Q: What does r²SCAN give for K2LuIrO6 (Fm-3m)?
A: The elastic constant (C11) is 299 GPa, the elastic constant (C12) is 55.6 GPa and the elastic constant (C44) is 61.2 GPa.

Q: What does r²SCAN give for TaPd<sub>8</sub>Al<sub>2</sub> (Immm)?
A: The states at the Fermi level is 0.32 per eV per atom.

Q: What does r²SCAN give for Na3InV2O8 (C2/m)?
A: The electron density of states mass is 6.9 m_e, the effective density of conduction states at 300 K is 4.5e+20 per cm³, the distance to the next conduction band is 0.29 eV, the hole mass is 2.7 m_e, the hole density of states mass is 3.4 m_e and the effective density of valence states at 300 K is 1.6e+20 per cm³.

Task: estimate the r²SCAN result for PdPt<sub>2</sub>Ag (R-3m).
Answer: reflectance (450 nm) 63 %, reflectance (550 nm) 67 %, reflectance (633 nm) 70 % and reflectance (650 nm) 71 %

Q: What does r²SCAN give for ScIrSi (Pnma)?
A: The bulk modulus is 181 GPa.

Task: estimate the r²SCAN result for CsCl-type MnHg (Pm-3m).
Answer: reflectance (450 nm) 54 %, reflectance (550 nm) 36 %, reflectance (633 nm) 49 % and reflectance (650 nm) 53 %

Task: estimate the r2SCAN+U result for TlCrO<sub>3</sub> (Pnma).
Answer: electrons per atom (filled shells, Tl 6s) 0.8, band centre from the valence band top (filled shells, Tl 6s) -5.83 eV, electrons per atom (filled shells, Tl 6p) 0.7, band centre from the valence band top (filled shells, Tl 6p) -3.87 eV, electrons per atom (filled shells, Cr 3d) 4.1 and band centre from the valence band top (filled shells, Cr 3d) -2.25 eV

Task: estimate the r²SCAN result for Rb<sub>2</sub>ZnPd<sub>3</sub>F<sub>12</sub> (C2/m).
Answer: volume 16.6 Å³/atom